DFT results

AgBiCr₄O₁₄ (I4) / r²SCAN + spin-orbit coupling (remark: The holes are so heavy that they may hop rather than move in bands, which the calculation assumes) / undoped electrical conductivity over relaxation time along the a axis at 900 K: 3.2e-05 ×10¹⁸ per Ω m s / relaxation-time-normalized electrical conductivity of the undoped crystal parallel to the c axis at 900 K: 1.7e-05 ×10¹⁸ per Ω m s
ThRhSb (F-43m) / HSE06 + spin-orbit coupling / σ/τ (undoped, 600 K): 0.00016 ×10¹⁸ per Ω m s / σ/τ (undoped, 900 K): 0.014 ×10¹⁸ per Ω m s